When the (0 1 0) surface plane of Ta₃WMo intermetallic (C2/m) (slab thickness = 6.8 Å) is calculated with r²SCAN, the work function is 4.80 eV. When the (1 0 0) surface plane of CaRhGa₃ intermetallic (I4mm) (slab thickness = 10.5 Å) is calculated with GGA-PBEsol, the work function is 3.93 eV.